Computed values

* bare TiN(100) versus amorphous Si3N4 with 4.3 NH2 and 4.3 NH per nm², initial uptake of tricarbonyl(1,3-cyclohexadiene)ruthenium with no inhibitor, precursor at 10 Pa: transition-state theory on optB88-vdW//r2SCAN+rVV10 (no better than guessing on published processes) (remark: r2SCAN+rVV10 missed its lab check on sticking probabilities; first steps on ideal surfaces, not a film's selectivity; one patch of a glass that a learned potential made; the limits are for a further step that takes 1 s or no time; the slab has a lower form; this approach missed its lab check on selectivity; uptake on TiN(100) may be too high) lower bound of log10 of the TiN(100)-to-Si$_3$N$_4$ uptake-rate ratio at 150 °C 10.3, lower bound of log10 of the TiN(100)-to-Si$_3$N$_4$ uptake-rate ratio at 250 °C 8.1, lower bound of log10 of the TiN(100)-to-Si$_3$N$_4$ uptake-rate ratio at 350 °C 6.6, upper end of the estimated range of log10 of the TiN(100)-to-Si$_3$N$_4$ uptake rate ratio at 150 °C 13.2, upper end of the estimated range of log10 of the TiN(100)-to-Si$_3$N$_4$ uptake rate ratio at 250 °C 11.3, upper end of the estimated range of log10 of the TiN(100)-to-Si$_3$N$_4$ uptake rate ratio at 350 °C 9.5